{"compound": "orthorhombic LaYFe2Ge2Si4", "space_group": "Amm2", "method": "SevenNet-l3i5 (machine-learned potential)", "bulk modulus [GPa]": 114}
{"compound": "rhombohedral Co3PdSi4", "space_group": "R3", "method": "GGA-PBEsol", "bulk modulus [GPa]": 223}
{"compound": "tetragonal CaLa2InS", "space_group": "P4/mmm", "method": "SevenNet-0 (machine-learned potential)", "bulk modulus [GPa]": 55}
{"compound": "hexagonal Sc3ZnO", "space_group": "P6_3/m", "method": "GGA-PBEsol", "bulk modulus [GPa]": 93}
{"compound": "orthorhombic PtSbTe", "space_group": "Pmn2_1", "method": "HSE", "bulk modulus [GPa]": 105}
{"compound": "orthorhombic Sc2Se2Te", "space_group": "Immm", "method": "GGA-PBEsol", "bulk modulus [GPa]": 45}
{"compound": "rhombohedral RaSnCl6", "space_group": "R-3", "method": "GGA-PBEsol", "bulk modulus [GPa]": 22}
{"compound": "monoclinic La4GaPS2", "space_group": "P2/m", "method": "PET-OMat-S (machine-learned potential)", "bulk modulus [GPa]": 65}
{"compound": "monoclinic Al4NP3", "space_group": "Cm", "method": "SOGGA", "bulk modulus [GPa]": 102}
{"compound": "orthorhombic Ca2PbSb2", "space_group": "Immm", "method": "GGA-PBEsol", "bulk modulus [GPa]": 44}
{"compound": "hexagonal Mg3Pd2CuGa3", "space_group": "P-62m", "method": "GGA-PBEsol", "bulk modulus [GPa]": 93}
{"compound": "orthorhombic Mn2GeSe4", "space_group": "Cmmm", "method": "GGA-PBEsol", "remark": "not the ground state", "bulk modulus [GPa]": 54}